First-principles data

crystal; space group; case; functional; remark; result
LiNbO3-type zinc metagermanate; -; Au at the Zn position, 1/8 substitution; rVV10+U; -; "cell spin magnetic moment 0.999 Bohr magnetons; maximum local spin moment 0.510 Bohr magnetons"
stannite-type CZTSe; -; Re at the Sn position, 1/5 substitution; optB88-vdW; doubtful: the moment doesn't fit the electron count, so bands are partly filled on this k-mesh; "cell spin magnetic moment 1.11 Bohr magnetons; maximum local spin moment 0.652 Bohr magnetons"
SrAgTeF; P4/nmm, No. 129; Sb at the Te position, 1/8 substitution; HSE06; doubtful; cell spin magnetic moment 1 Bohr magnetons
CZTS; I-4, No. 82; Rh at the Sn position, 1/4 substitution; r2SCAN; doubtful; "cell spin magnetic moment 1 Bohr magnetons; maximum local spin moment 0.618 Bohr magnetons"
Ag2Ga2STe3; C2, No. 5; Sb at the Te position (site 1 of 2), 1/12 substitution; r2SCAN; -; "cell spin magnetic moment 1 Bohr magnetons; maximum local spin moment 0.256 Bohr magnetons"
Mg3ZnSi2O8; P-3m1, No. 164; In at the Si position, 1/6 substitution; PBEsol+D3; -; "cell spin magnetic moment 0.992 Bohr magnetons; maximum local spin moment 0.138 Bohr magnetons"
potassium tetrafluorobromate; I4/mcm, No. 140; neutral native F interstitial, simulation box of 24 atoms; LDA; -; "cell spin magnetic moment 1 Bohr magnetons; maximum local spin moment 0.303 Bohr magnetons"
ZnN2O6; Pa-3, No. 205; neutral Zn vacancy, simulation box of 36 atoms; PBEsol; -; "cell spin magnetic moment 2.001 Bohr magnetons; maximum local spin moment 0.103 Bohr magnetons"